r2SCAN+rVV10 gives monoclinic Rb3DyBi2S6 (C2/m) a formation energy from the elements of -1.35 eV per atom.
r2SCAN gives tetragonal LaNi4Ge2 (I4/mcm) a formation energy from the elements of -0.46 eV per atom.
r2SCAN predicts that monoclinic Mg3In4Bi (C2/m) has a formation energy from the elements of -0.07 eV per atom.
r2SCAN predicts that tetragonal ZrV2Ru5B2 (P4/mbm) has a formation energy from the elements of -0.34 eV per atom.